First-principles data

rock salt LaSb (space group No. 225), (001) surface plane, 16.4 Å film; rev-vdW-DF2 (remark: doubtful); density of states within about 0.2 eV of the Fermi energy 0.118 states/eV per atom
BaCaZnN2 (space group No. 63); PBE (remark: doubtful); electron effective mass m* 0.38 mₑ
Al5P2As3 (space group R3m); PBEsol; lattice parameter a 3.954 angstrom; c 48.42 angstrom
SrAgNiAs2 (space group No. 119), (100) surface plane, 6.4 Å film; PBEsol; density of states within about 0.2 eV of the Fermi energy 0.496 states/eV per atom
ordered Cd0.5Zn0.5Te (space group No. 156), Bi at the Cd position, 1 in 9; PBEsol; calculated largest gap near EF 0.804 eV; calculated occupied-unoccupied gap 0.000 eV
ZnSiN2 (space group P3m1), (11-20) surface, 4.6 Å film; HSE06@PBE; calculated minimum direct band gap 2.508 eV
Ti2NbMoN4 (space group No. 164), Sb at the Mo position, 1 in 4; PBE (remark: doubtful: it includes the strain energy of another functional's geometry); ΔE_sub 5.19 eV
CdZnO2 (space group P3m1), (11-20) surface, 6.8 Å film; LDA; VBM depth below vacuum 6.23 eV
Co3Ge2 (space group No. 187), (11-20) surface plane, 5.8 Å film; PBE (remark: doubtful: it includes the strain energy of another functional's geometry); E_surf 1.38 J/m^2
ordered Ta0.75Nb0.25W (space group No. 47); optB88-vdW; atomic volume 17.1 A^3/atom
zinc-blende CdTe (space group F-43m); HSE06@PBE; calculated minimum direct band gap 1.445 eV; vs lab value: band gap = 1.45 eV (298 K)
alpha-Ti (space group No. 194), (0001) surface plane, 20.9 Å film; PBE; density of states within about 0.2 eV of the Fermi energy 1.376 states/eV per atom
Si2CGe (space group No. 160), neutral antisite C on the Si sublattice (3-fold site), 28-atom cell, from the pure elements; PBEsol; defect formation energy 3.57 eV
ordered W0.375Mo0.625N (space group No. 156); PBEsol; density of states within about 0.4 eV of the Fermi energy 0.376 states/eV per atom
ThCo2As2 (space group P4/nmm), (100) surface, 4.1 Å film; PBEsol; electron affinity 3.91 eV
CdSnP2 (space group No. 160), (11-20) surface plane, 6.3 Å film; PBE+D3(BJ); E_vac − EF 5.05 eV
PtPdSi2 (space group No. 31), Zn at the Pt position, 25% Zn; LAK; density of states within about 0.4 eV of the Fermi energy 0.267 states/eV per atom
ordered Sc0.75Al0.25N (space group No. 139), (100) surface plane, 4.4 Å film; PBEsol; VBM depth below vacuum 3.51 eV
Mn3Sn (space group No. 194), Pb at the Sn position, 1 in 6; SevenNet-l3i5 (machine-learned potential); ΔE_sub 1.07 eV
Ga6P5As (space group No. 156), neutral vacancy on the P sublattice (site 2 of 5), 36-atom cell, from the pure elements; MACE-MPA-0 (machine-learned potential); defect formation energy 2.84 eV
BN (space group No. 42), two-dimensional (2D) nanosheet, 2 layers; rev-vdW-DF2; electron affinity 1.83 eV; vs lab value: BN (cubic, F-43m): electron affinity = -0.3 eV
B2NAs (space group No. 156); LDA; lattice parameter a 2.966 angstrom; c 4.981 angstrom; crystallographic density Dx 4.836 g cm⁻³; mean nearest-neighbor separation 1.710 angstrom; average distance d_avg from As to the 4 nearest atoms 1.958 angstrom
zinc blende AlP (space group No. 216), (110) surface plane, 3.9 Å film; PET-OMat-S (machine-learned potential); E_surf 0.70 J/m^2
BaAu2 (space group No. 191), (11-20) surface plane, 9.6 Å film; PBEsol; mean nearest-neighbor separation 2.958 angstrom; film thickness (nucleus to nucleus) 7.175 angstrom; separation of the closest pair of atoms 2.735 angstrom
BiSbSe3 (space group R3m), sheet, 1 layer; PBE+D3(BJ); mean nearest-neighbor separation 2.857 angstrom; out-of-plane distance between the outermost atoms 6.972 angstrom; lattice parameter a 4.059 angstrom
BaSrTi2O6 (space group No. 8), Zr at the Ti position (site 1 of 2), 1 in 6; PBEsol; lattice parameter a 5.631 angstrom; cell parameter along the b axis 5.627 angstrom; c 8.002 angstrom; average bond length at the dopant site (6 nearest neighbors) 2.070 angstrom; relative change in volume per atom 2.878 %
Pd2Ni2SiGe3 (space group Pm), under +3% of biaxial strain in the (001) plane (on the ordered crystal's own axes); PBEsol; density of states within about 0.4 eV of the Fermi energy 0.297 states/eV per atom
CrO3 (space group No. 40), under -1.2% of biaxial strain in the (001) plane; HSE06; calculated largest gap near EF 3.242 eV; calculated occupied-unoccupied gap 3.242 eV; vs lab value: unstrained CrO3 (Ama2): optical gap = 2.0 eV
MgZn2O3 (space group No. 4), neutral vacancy on the O sublattice (site 3 of 3), 24-atom cell, from the pure elements; MACE-MPA-0+D3(BJ) (machine-learned potential); defect formation energy 4.39 eV
InGaZnO4 (space group R3m), Hg substituting for Ga, 1 in 4; PET-OMat-S (machine-learned potential); ΔE_sub 5.40 eV
ordered Mg0.5Zn0.5O (space group No. 156), neutral vacancy on the O sublattice (next to 4 Mg), 32-atom cell; PBEsol; calculated largest gap near EF 0.433 eV; calculated occupied-unoccupied gap 0.433 eV; vs lab value: Mg0.5Zn0.5O (alloy): band gap = 4.5 eV (film)
YGe3 (space group No. 63); r2SCAN+SOC; density of states within about 0.2 eV of the Fermi energy 0.294 states/eV per atom